According to r²SCAN+U+rVV10, Br8Cu3Tl (Pm) has a ⟨q_Bader⟩(Tl) of 1.10 e, a ⟨q_Bader⟩(Cu) of 0.72 e and a ⟨q_Bader⟩(Br) of -0.41 e.
At the r²SCAN+rVV10 level, K3Se8TiY3 (R-3m) shows a ⟨q_Bader⟩(K) of 0.80 e, a ⟨q_Bader⟩(Y) of 1.96 e, a ⟨q_Bader⟩(Ti) of 1.80 e and a ⟨q_Bader⟩(Se) of -1.26 e.